Simulation summary

## amorphous InGaZnO4 of low density (5.53 g/cm³), Ga atom (bonded to 4 O; 3.14 Å from the defect) at interstitial H (charge -1; as H on metal; nearest metals Ga at 1.6 Å, Zn at 1.7 Å, Ga at 3.1 Å, Ga at 3.1 Å and Ga at 3.1 Å)
DFT-r2SCAN results
remark: such values missed their lab check; a learned potential made the glass; usually not the lowest form at this charge; the sign means little, as η is near 1
⁷¹Ga quadrupolar coupling constant C_Q: -15.6 MHz
electric field gradient asymmetry parameter: 0.94